* silanol-terminated SiO₂(101) in the α-cristobalite structure, αOH = 4.9 OH/nm² (single silanols only), reaction O-W(NtBu)2(NMe2)* + OH → O-W(NtBu)2(OH)* + NMe2 (ligand's substitution by a radical; following O-H* + W(NtBu)2(NMe2)2 → O-W(NtBu)2(NMe2)* + HNMe2; the grafted W is bonded to one O of the surface), 1.63 nm² supercell: r²SCAN+rVV10 Bader charge of the reacting W atom at the transition state 2.65 e, Bader charge of the reacting N atom at the transition state -0.85 e, Bader charge of the reacting O atom at the transition state -1.16 e
* clean (001) facet of monoclinic WO₃, reaction MeOH → OMe* + H* (dissociative adsorption), 1.08 nm² supercell: r²SCAN+rVV10 (remark: the saddle may be that of another motion) Bader charge of the reacting W atom at the transition state 3.19 e, Bader charge of the reacting H atom at the transition state 0.63 e